First-principles data

compound	case	method	remark	infrared intensity (per cell, field normal to the surface) [km/mol]
H/Si(001)-(2×1) (fully covered apart from the reacting sites)	band of the antisymmetric deformation of CH3 bonded to Ge (2 modes per cell) at the reacting site after the step SiH3CH3(g) → SiH3* + CH3* (at the two atoms of one dimer (bare Ge and bare Ge)), 2.4 nm² cell	r2SCAN+rVV10	not checked against measurements; this method's intensities are noisy on Si and Ge, and weak ones by twofold or more; the product may have lower forms	1.7